DFT results

rev-vdW-DF2 run on the reaction CH3CH2OH* → CH3CH2O* + H* on Mo(110) precovered with 1.7 PhEt per nm², 1.75 nm² cell, PhEt: ethylbenzene (remark: this method missed its lab check on clean surfaces' barriers; the search may have missed a lower arrangement of the layer; the clean surface's cell may differ in width) finished: energy of the transition state less that on the clean surface, both relative to the gas = 0.11 eV
RPBE//rev-vdW-DF2 run on reaction Ru(C2H5)Cp(CO)2* → RuCp(CO)2* + C2H5* on Ru(10-15) precovered with 4.1 C2H5 per nm², slab cell with a surface area of 1.69 nm² (remark: it binds differently on the clean surface) finished: energy of the transition state less that on the clean surface, both relative to the gas = 1.62 eV
optB88-vdW//rev-vdW-DF2 run on reaction TiI4* → TiI3* + I* on Al-terminated γ-TiAl(110) precovered with 8.8 H per nm², slab cell with a surface area of 1.37 nm² (remark: the same calculation in rev-vdW-DF2 missed its lab check on clean surfaces' barriers; it binds differently on the clean surface; DFT didn't follow the whole path; the clean surface's value is doubtful) finished: energy of the transition state less that on the clean surface, both relative to the gas = -1.68 eV
r2SCAN+rVV10//rev-vdW-DF2 run on reaction Ir(MeCp)(chd)* → Ir(chd)* + (MeCp)* on Ir(211) precovered with 7.7 NH per nm², 1.82 nm² cell, chd: 1,3-cyclohexadiene (remark: the same calculation in rev-vdW-DF2 missed its lab check on clean surfaces' barriers; the barrier may be far too high, as the path may not begin at the reactant's lowest pose; it binds differently on the clean surface) finished: energy of the transition state less that on the clean surface, both relative to the gas = 2.91 eV
r2SCAN+rVV10//rev-vdW-DF2 run on Ta(CH3)3Cl2* → Ta(CH3)2Cl2* + CH3* on H-precovered, Al-terminated Al3Ta(110) (17.2 H/nm²), slab cell with a surface area of 1.4 nm² (remark: the same calculation in rev-vdW-DF2 missed its lab check on clean surfaces' barriers; the surface itself rearranges; the layer rearranges into a higher form than its reference, and a lower one may exist; the search may have missed a lower arrangement of the layer; may include a further rebuilding of the surface; only an estimate, as no saddle converged; DFT didn't follow the whole path; the clean surface's value is doubtful; it binds differently on the clean surface) finished: energy of the transition state less that on the clean surface, both relative to the gas = 0.40 eV
RPBE//rev-vdW-DF2 run on the reaction TiF4* → TiF3* + F* on Al-terminated Al3Ti(110) precovered with 15.0 F per nm², 1.4 nm² cell (remark: the layer has a lower arrangement that the search missed; the surface itself rearranges; the layer rearranges into a higher form than its reference, and a lower one may exist; may include a further rebuilding of the surface; a lower path, on which other bonds change too, may exist; only an estimate, as no saddle converged; it binds differently on the clean surface) finished: energy of the transition state less that on the clean surface, both relative to the gas = 3.82 eV
optB88-vdW//rev-vdW-DF2 run on reaction Rh(CH2CHCHCH2)(Cp)* → Rh(CH2CHCCH2)(Cp)* + H* on Rh(211) precovered with 7.9 NH per nm², slab cell with a surface area of 1.78 nm² (remark: the same calculation in rev-vdW-DF2 missed its lab check on clean surfaces' barriers; it binds differently on the clean surface) finished: energy of the transition state less that on the clean surface, both relative to the gas = 2.39 eV
optB88-vdW//rev-vdW-DF2 run on reaction SiH3Cl* → SiH3* + Cl* on Si-terminated C54-TiSi2(111) precovered with 3.9 (Cp) per nm², slab cell with a surface area of 1.82 nm² (remark: the same calculation in rev-vdW-DF2 missed its lab check on clean surfaces' barriers; the layer has a lower arrangement that the search missed; the surface itself rearranges; DFT didn't follow the whole path; the clean surface's value is doubtful; the clean surface's cell may differ in width; it binds differently on the clean surface) finished: energy of the transition state less that on the clean surface, both relative to the gas = 0.59 eV
RPBE//rev-vdW-DF2 run on the reaction Pt(CH3)3(Cp)* → Pt(CH2)(CH3)2(Cp)* + H* on Si-terminated PtSi(011) (axes b < a < c) precovered with 5.7 Cl per nm², 1.58 nm² cell (remark: the surface itself rearranges; the layer rearranges into a higher form than its reference, and a lower one may exist; it binds differently on the clean surface) finished: energy of the transition state less that on the clean surface, both relative to the gas = 2.71 eV
rev-vdW-DF2 run on Si2H6* → SiH3SiH2* + H* on Ni/Si-terminated NiSi(111) with 1.9 (EtCp) per nm² already adsorbed, slab cell with a surface area of 1.54 nm² (remark: this method missed its lab check on clean surfaces' barriers; it binds differently on the clean surface; the clean surface's cell may differ in width; the clean surface's value is doubtful) finished: energy of the transition state less that on the clean surface, both relative to the gas = 0.08 eV
optB88-vdW//rev-vdW-DF2 run on Si2Cl6* → 2 SiCl3* reaction on silicon-terminated NbSi2(10-12) carrying a 6.5 nm⁻² CH3 precoverage, slab cell with a surface area of 1.53 nm² (remark: the same calculation in rev-vdW-DF2 missed its lab check on clean surfaces' barriers; the surface itself rearranges; the layer rearranges into a higher form than its reference, and a lower one may exist; may include a further rebuilding of the surface; the clean surface's value is doubtful; further bonds break past the saddle; it binds differently on the clean surface) finished: energy of the transition state less that on the clean surface, both relative to the gas = 1.35 eV
optB88-vdW//rev-vdW-DF2 run on reaction NiCp(NO)* + H* → Ni(NO)* + CpH* on Si-terminated NiSi2(111) precovered with 7.8 H per nm², slab cell with a surface area of 1.15 nm² (remark: the same calculation in rev-vdW-DF2 missed its lab check on clean surfaces' barriers; the surface itself rearranges; the layer rearranges into a higher form than its reference, and a lower one may exist; the clean surface was searched harder than the layer; DFT didn't follow the whole path; it binds differently on the clean surface) finished: energy of the transition state less that on the clean surface, both relative to the gas = 0.61 eV
rev-vdW-DF2 run on reaction Ni(tmeda)Cl2* → NiCl2* + tmeda* on Al/Ni-terminated NiAl(110) precovered with 11.0 H per nm², 1.64 nm² cell, tmeda: tetramethylethylenediamine (remark: this method missed its lab check on clean surfaces' barriers; the clean surface's value is doubtful; only an estimate, as no saddle converged; it binds differently on the clean surface) finished: energy of the transition state less that on the clean surface, both relative to the gas = 0.03 eV
r2SCAN+rVV10//rev-vdW-DF2 run on Si3H8* → SiH3SiH2* + SiH3* on Br-precovered, Si-terminated TaSi2(10-12) (7.9 Br/nm²), slab cell with a surface area of 1.53 nm² (remark: the same calculation in rev-vdW-DF2 missed its lab check on clean surfaces' barriers; the layer has a lower arrangement that the search missed; the surface itself rearranges; the layer rearranges into a higher form than its reference, and a lower one may exist; may include a further rebuilding of the surface; only an estimate, as no saddle converged; it binds differently on the clean surface; the clean surface's value is doubtful) finished: energy of the transition state less that on the clean surface, both relative to the gas = 3.78 eV